DFT results

When the (2 1 0) face of Fe2Ga (Pnma) is calculated with RPBE, the DFT (RPBE) adsorption energy for N* is -0.45 eV.
When the (0 0 1) face of Mo2NbO3 (P4/mmm) is calculated with RPBE, the DFT (RPBE) adsorption energy for N* is -1.26 eV.